| formula | symmetry | case | method | result |
|---|---|---|---|---|
| IrPtSi$_{2}$ | P2$_{1}$/m, No. 11 | +2% (010) biaxial strain, out-of-plane dimension fixed | MACE-MPA-0 (machine-learned potential) | strain-induced change in total energy 16.22 meV per atom; average in-plane stress (tensile positive) 8.219 GPa |
| PtCu$_{5}$ | C2/m, No. 12 | +1% axial strain in the [001] direction | PET-OMAD-S (machine-learned potential) | strain-induced change in total energy 0.439 meV per atom; uniaxial normal stress (compression negative) 1.168 GPa |
| Cu4AlGa3O8 | P-3m1 | +2.4% biaxial strain in the (0001) plane | PET-OMAD-S (machine-learned potential) | strain-induced change in total energy 10.63 meV per atom; average in-plane stress (tensile positive) 6.355 GPa |
| β′-AgZn | Pm$\bar{3}$m, No. 221 | +1.5% axial strain in the [110] direction | MACE-MPA-0 (machine-learned potential) | strain-induced change in total energy 0.475 meV per atom; uniaxial normal stress (compression negative) 0.670 GPa |